At the transition-state theory on HSE06-D3(BJ)//r2SCAN+rVV10 level, the reaction O-GaMe2* + H2O → O-GaMe(OH)* + CH4 (co-reactant's ligand exchange; following O-H* + GaMe3 → O-GaMe2* + CH4; the grafted Ga is bonded to one O and one OH of the surface) on hydroxylated β-Ga2O3(010) surface (5.8 terminal OH nm⁻², 5.8 bridging OH nm⁻²) (1.37 nm² cell) (remark: r2SCAN+rVV10 missed its lab check on barriers) shows a log10 of the rate coefficient in s⁻¹ for crossing the barrier out of the adsorbed state at 300 °C of 5.4 and a log10 of the rate coefficient in s⁻¹ for crossing the barrier out of the adsorbed state at 400 °C of 6.5.
According to ωB97X-D3(BJ), the gas-phase protolysis RhCp(CO)2 + CH3OH → Rh(CH3O)(CO)2 + CpH has a r(Rh–O) for the bond formed in the first product of 1.88 Å, a Mayer bond order of the first product's new rhodium–oxygen bond of 0.69, a partial atomic charge (Hirshfeld) on Rh in product 1 of 0.31 e, a d(H–C) of the new bond in the second product of 1.11 Å and a BO_Mayer(H–C) of the new bond in product 2 of 0.92.
According to r2SCAN ΔSCF on r2SCAN+rVV10 geometries, a surface O atom (bonded to H and Hf, and to Hf of the adsorbate; donating an H bond to O; 0.3 Å above the adsorbate-free surface's top heavy atom) beside intact adsorbed Hf(OMe)4 on hydroxylated (-111) surface of monoclinic HfO2 with 2.3 terminal and 2.3 bridging OH groups per nm² (coverage 0.76 per nm²) (remark: its lab check passed, but had no case like this; a bond of the surface opens) has an EB(O 1s) (adsorbate-free surface E_vac = 0, calibrated to one experimental line) of 536.55 eV, an O 1s binding energy shift relative to the substrate peak of 1.35 eV, an initial-state contribution to the substrate-referenced oxygen 1s binding-energy shift of 0.31 eV and a final-state relaxation term in BE(O 1s) − BE(substrate O 1s) of 1.04 eV.
At the transition-state theory on rev-vdW-DF2//r2SCAN+rVV10 level, the reaction Ru(dmbd)(CO)3 → Ru(dmbd)(CO)2* + CO* (Ru(dmbd)(CO)3 = tricarbonyl(2,3-dimethylbutadiene)ruthenium) at a full inhibitor layer of ethanol (bound by EtOH → C2H5O* + ½ H2; 5.7 per nm²), less one molecule per cell, on Ru (0001), bare (1.57 nm² cell, gas at 10 Pa) (remark: not checked against measurements; from a constrained structure, not a true saddle; the inhibitors move aside, over an unknown barrier; the rate leaves out the wait in a deeper state, so may be far too fast; the top may be a constrained point on the way into the layer; with estimated vibrations) shows a log10 k_fwd (k_fwd in s⁻¹, adsorbed reactant) at 250 °C of -4.7.
According to DFT-HSE06, the complex formed by a missing Ga atom and a B-for-Ga substitution in gallium mononitride (charge -1, spin 1, about C1 symmetry, nucleus: N with 3 Ga at 1.92 to 1.93 Å, 3.63 Å from the atom with the most spin) has a ¹⁴N principal hyperfine coupling constant (smallest in magnitude) of -0.43 MHz, a principal component of A(¹⁴N) with the second-largest magnitude of -0.59 MHz, a largest-magnitude principal component of the nitrogen-14 hyperfine interaction of 56.9 MHz and a core-polarization contribution to the ¹⁴N isotropic hyperfine coupling constant of -19.5 MHz.
According to DFT-HSE06, single hydrogen atom at an oxygen vacancy site in a-In2O3 (mean over 4 sites with 3 In around the site) (remark: a learned potential made the glass; not checked against measurements; leaves out levels buried in the valence band; some of its traps are shallow in r2SCAN, and may ionise in a larger cell) has an Ed − EC (filled KS defect level), q = -1 of -0.32 eV.
According to r2SCAN+rVV10, As(OEt)3 adsorbed on α-cristobalite SiO2(101) with 4.9 single silanols per nm² (coverage 0.61 per nm², intact) has a surface deformation energy of 0.39 eV, an adsorbate strain energy (distortion/interaction analysis) of 0.13 eV, a ΔE_int of the deformed adsorbate and slab of -1.69 eV and a nonlocal correlation contribution to the adsorption energy (dispersion) of -0.48 eV.
According to HSE06 + Boltzmann transport with a constant mean free path, rock-salt ScSb (Fm-3m) (r2SCAN structure) (remark: not checked against measurements; without dispersion, so weakly bound layers or chains may lie too far apart) has a transverse orbital magnetoresistance Δρ/ρ at Bλ = 100 T nm (averaged over three axes) of 1.4 %, a transverse orbital magnetoresistance Δρ/ρ at Bλ = 1000 T nm (averaged over three axes) of 79 %, a relative resistivity change from orbital motion in a longitudinal magnetic field, averaged over three axes at Bℓ = 100 T nm of 0.099 % and a relative resistivity change from orbital motion in a longitudinal magnetic field, averaged over three axes at Bℓ = 1000 T nm of 1.6 %.
According to DFT-PBEsol, the band of the symmetric N-H stretch of hydrogen-bonded NH2 bonded to Si (one mode per cell) at the reacting site before the step N-MoCl4* + NH3 → N-MoCl3(NH2)* + HCl (earlier: MoCl5 binds at N-H and loses Cl as HCl; one surface proton had also moved) on β-Si3N4(0001) with 6.0 NH2 and 6.0 NH per nm² (1.5 nm² cell) (remark: not checked against measurements) has an absolute IR intensity A per cell (E-field perpendicular to the surface) of 5.0 km/mol.
According to HSE06 on r2SCAN geometries, an O atom (bonded to 1 In, 1 Ga and 2 Zn at 1.86 to 2.26 Å) in In-Ga-Zn oxide (amorphous, 1:1:2 metal atomic ratio) (defect-free, quenched sample 1) (remark: such values missed their lab check; a learned potential made the glass) has a ¹⁷O QCC (C_Q) of 1.89 MHz.
According to r2SCAN+rVV10, RP-phase Sr3Ti2O7 with 1 Ca_Sr per 2 f.u. (stress-free, space group P1) (remark: not checked against measurements) has a relative contribution of O orbitals to the VB edge of 0.97 and a CBM Ti fraction of 0.94.
According to HSE06-D3(BJ)//r2SCAN+rVV10, the reaction O-H* + Ru(cymene)(chd) → O-Ru(cymene)(chd·H)* (Ru(cymene)(chd) = (1,3-cyclohexadiene)(p-cymene)ruthenium) on a-TiO2 with a surface OH coverage of 4.1 per nm² (1.46 nm² cell) (remark: r2SCAN+rVV10 missed its lab check on barriers; a lower path may exist; one patch of a glass that a learned potential made) has a reaction barrier from the adsorbed state of 0.49 eV and an apparent barrier (transition state vs. separated reactants) of -1.07 eV.
At the RPBE + harmonic transition-state theory on rescaled r2SCAN geometries and vibrations level, C_{i} diffusion in titanium disilicide (Fddd) (with a the shortest axis and c the longest, in the slowest direction, along [001]) (remark: not checked against measurements; the barrier for three-dimensional diffusion is at rougher settings) shows a log10 diffusivity (m²/s, T = 100 °C) of -19.2, a log10 diffusivity (m²/s, T = 400 °C) of -13.5, a log10 diffusivity (m²/s, T = 800 °C) of -10.9, an apparent activation energy of the diffusion coefficient at 400 °C of 0.94 eV and a common logarithm of the diffusion frequency factor D₀ in m²/s at 400 °C of -6.5.
According to DFT-r2SCAN, O on N's site at the threading mixed (a+c) dislocation in AlN (P63mc) (Burgers vector 1/3⟨11-23⟩, line along [0001], glide plane (1-100), lowest core structure found, one defect per 10.0 Å of line) (remark: not checked against measurements) has a Fermi level above the bulk VBM at which the defect at the core changes between charge states +1 and -1 of 3.10 eV and a bulk defect level (+1/-1) above Ev of 4.61 eV.
At the HISS level, the N-for-O substitution in amorphous In-Zn oxide with 2 In to every 1 Zn (mean over sites, Fermi level at the conduction band minimum, against ½N2 and ½O2) (remark: a learned potential made the glass; not checked against measurements, and a related check on crystals missed) shows a defect formation energy, q = +1 of 5.45 eV and a defect formation energy, q = -1 of 4.17 eV.
According to DFT-PBEsol, the hop of a host Si atom into an adjacent Si vacancy in moly disilicide (I4/mmm) (2.58 Å jump with fractional vector 0, 0, 0.33) (remark: not checked against measurements) has an activation barrier for the jump of 1.23 eV.
At the DFT-PBEsol level, Y2ReC2 (Pnma) (r2SCAN structure, axes b < a < c) shows a Sharvin conductance per unit area through the (001) plane of 0.234 ×10¹⁵ S/m², a Sharvin conductance per unit area through the (100) plane of 0.331 ×10¹⁵ S/m², a Sharvin conductance per unit area through the (010) plane of 0.230 ×10¹⁵ S/m², a Sharvin conductance per unit area through the (110) plane of 0.292 ×10¹⁵ S/m², a Sharvin conductance per unit area through the (101) plane of 0.300 ×10¹⁵ S/m² and a Sharvin conductance per unit area through the (011) plane of 0.254 ×10¹⁵ S/m².
At the RPBE on rescaled PBEsol geometries level, atomic sulfur adsorbed on the (111) surface of metallic silver (Fm-3m) (unreconstructed, with the B step (close-packed, with a triangular microfacet), on the vicinal (332) surface with terraces 13.2 Å wide, one S per 8.6 Å of step) (remark: not checked against measurements) shows an energetic preference for the best step site over the best terrace site (positive for accumulation at steps) of 0.12 eV, a step energy change Δβ per unit length (S moved from terrace to step) of -14 meV/Å, a base-10 logarithm of the occupation of the most favourable step site relative to the most favourable terrace site (dilute Boltzmann approximation, 25 °C) of 2.1, a base-10 logarithm of the occupation of the most favourable step site relative to the most favourable terrace site (dilute Boltzmann approximation, 200 °C) of 1.3 and a base-10 logarithm of the occupation of the most favourable step site relative to the most favourable terrace site (dilute Boltzmann approximation, 400 °C) of 0.9.
At the DFT-r2SCAN level, cleavage through a sheet of Cr on Al sites in the (111) plane of Al (Fm-3m) (3.63 Cr per nm² or 1 per 4 primitive cells of the plane, neutral cell, cut between atomic planes 2.30 Å apart, with Cr in the crystal before cleaving) shows a QTAIM atomic charge q(Cr) of -0.03 e, a shortest Cr-Al interatomic distance of 2.783 Å, a μ(Cr) of 2.87 Bohr magnetons and a dilation normal to the plane of the sheet of -0.05 Å.
According to LAK on r2SCAN geometries, an In atom (bonded to 5 O; 3.11 Å from the defect) at an O vacancy holding two H (charge 0; as two H on metals; the missing O was bonded to 1 In and 3 Zn; nearest metals Zn at 1.9 Å, Zn at 1.9 Å, In at 2.1 Å, Zn at 2.2 Å and In at 3.6 Å) in In-Ga-Zn oxide (amorphous, 5:1:6 metal atomic ratio) (remark: such values missed their lab check, which had only other elements; a learned potential made the glass) has a ¹¹⁵In NMR quadrupolar coupling parameter C_Q of 324 MHz.
According to DFT-r2SCAN, the N_O defect in a-In-Ga-Zn-O with a cation ratio of In:Ga:Zn = 3:1:1 (charge -1, as a nitride ion, with N bonded to In at 2.09 Å, In at 2.10 Å, In at 2.12 Å, In at 2.21 Å) (remark: a learned potential made the glass) has a largest harmonic vibrational wavenumber with only the defect atoms free to move of 672 cm-1 and a net atomic charge of that N from Bader analysis of -1.53 e.
At the ωB97M-V//ωB97X-D3(BJ) level, WH2Cl3⁻(g) → WH2Cl2(g) + Cl⁻(g) (remark: not checked against measurements) shows a D(0 K) of 2.28 eV.
At the r2SCAN+rVV10 level, the reaction (O)2Zr(C5H5)(NMe2)* + H2O → (O)2Zr(C5H5)(OH)* + HNMe2 (co-reactant's ligand exchange; following O-H* + ZrCp(NMe2)3 → O-Zr(C5H5)(NMe2)2* + HNMe2 and then O-H* + O-Zr(C5H5)(NMe2)2* → (O)2Zr(C5H5)(NMe2)* + HNMe2; the grafted Zr is bonded to three O of the surface) on hydroxylated m-ZrO2(-111), OH_br density = 4.5 nm⁻² (br = bridging) (1.33 nm² cell) shows a r(Zr-O), bond formed, in the product geometry of 2.08 Å and a r(H-O), bond formed, in the product geometry of 0.96 Å.
At the DFT-HSE06 level, the Cl-for-O substitution in amorphous In-Ga oxide with 1 In to every 2 Ga (mean over sites) (remark: a learned potential made the glass; not checked against measurements; some of its traps are shallow in r2SCAN, and may ionise in a larger cell) shows a transition level ε(+/-) measured down from the CBM of -0.57 eV.